{"formula": "Al(C₂H₅)₂I adsorbed on Al/Cu-terminated θ-CuAl₂ (101) slab", "xc": "RPBE//rev-vdW-DF2", "remark": "the same calculation in rev-vdW-DF2 missed its lab check; a bond is so stretched that an adsorbate may be little more than its pieces", "adsorption energy (negative if bound) [eV]": -0.56, "formation energy (against Al(s), CH4(g), HI(g) and H2(g)) [eV]": 1.67}
{"formula": "hydroxylated (0001) surface of hexagonal La₂O₃ with 10.0 OH groups per square nanometer", "case": "band of the Hf-O stretch of O bonded to Hf and three La (mixed with the skeletal bend at La bonded to eight O; one mode per cell) at the reacting site after the step O-HfCl3* + H2O → O-HfCl2(OH)* + HCl (earlier: HfCl4 binds at O-H and loses Cl as HCl), cell area 1.2 nm²", "xc": "PBEsol", "remark": "not checked against measurements; one of several forms of this termination; the product may have lower forms; rough, from few k-points", "infrared intensity (per cell, summed over both in-plane directions) [km/mol]": 270}
{"formula": "reaction Ni(tmeda)Cl2(g) + 2 Zn(C2H5)2(g) → Ni(s) + 2 Zn(C2H5)Cl(g) + 3/2 C2H4(g) + 1/2 C2H6(g) + 2 C2H2(g) + 2 HCN(g) + 11/2 H2(g)", "case": "tmeda: tetramethylethylenediamine", "xc": "ωB97M-V with measured sublimation enthalpies", "remark": "this method missed its lab check", "reaction enthalpy at 298 K [eV]": 8.10}
{"formula": "GaP (gallium(III) phosphide)", "case": "Si–vacancy complex (SiGa–VGa), charge +1, spin 3/2, about Cs symmetry, nucleus: Ga with 4 P at 2.34 to 2.39 Å, 5.98 Å from the atom with the most spin, mean of 2 alike", "xc": "PBEsol on HSE06 geometries", "remark": "the ground state is unsure; not a gapped ground state in this method; the isotropic part lacks core polarization", "isotropic ⁶⁹Ga hyperfine coupling a [MHz]": -10.3, "axial ⁶⁹Ga hyperfine coupling b (A∥ = a + 2b) [MHz]": 1.32}
{"formula": "Rh(Me-amd)(CO)2 adsorbed on Rh(111) precovered with 5.7 NH per nm²", "case": "1.57 nm² cell, Me-amd: N,N'-dimethylacetamidinate", "xc": "r2SCAN+rVV10//rev-vdW-DF2", "remark": "the same calculation in rev-vdW-DF2 missed its lab check on clean surfaces; a ligand is bound by another atom than usual; the slab's lower magnetic state isn't used", "change in adsorption energy from the clean surface (positive if weaker) [eV]": 1.37}
{"formula": "zircon-type hafnium orthosilicate", "case": "N–Ti complex (NO–TiHf), charge -1, atom: Hf with 7 O at 2.10 to 2.30 Å and 1 N at 2.25 Å, 2.2 Å from the defect", "xc": "r2SCAN ΔSCF", "remark": "such values missed their lab check, which had only other elements; the frozen core may make Hf's shifts 10 to 20% too large", "core-level Hf 4f binding-energy shift (relative to the perfect crystal) [eV]": -0.61, "initial-state part of the Hf 4f shift (relative to the perfect crystal) [eV]": -0.50, "final-state (screening) part of the Hf 4f shift (relative to the perfect crystal) [eV]": -0.11}
{"formula": "a-In–Ga–Zn–O with cation ratio In:Ga:Zn = 2:1:3", "case": "O atom (bonded to 2 In and 2 Zn; 3.80 Å from the defect) at an O vacancy holding one H (charge -1; as H on metal; the missing O was bonded to 3 In and 1 Zn; nearest metals In at 2.0 Å, Zn at 2.4 Å, In at 2.4 Å, In at 2.5 Å and Zn at 2.9 Å)", "xc": "LAK on r2SCAN geometries", "remark": "such values missed their lab check; a learned potential made the glass; metals trap two of the electrons, and in HSE06 such forms are almost never as stable as charge +1; includes a lasting rearrangement of the glass", "quadrupole coupling C_Q of ¹⁷O [MHz]": 3.52}
{"formula": "Cu (copper)", "sg": "#225", "case": "Cu-site Nb impurity at the 60° dislocation (b = 1/2⟨110⟩), b = 1/2⟨110⟩, ξ ∥ ⟨110⟩, (111) glide plane, defect repeated periodically every 7.6 Å along the line", "xc": "PBEsol", "distance from Nb to its nearest atom (at the core) [Å]": 2.54, "Löwdin charge of Nb (at the core) [e]": -0.49, "distance of its best site from the core's centre [Å]": 3.5, "excess Voronoi volume of its best site in the clean core [%]": 5.9}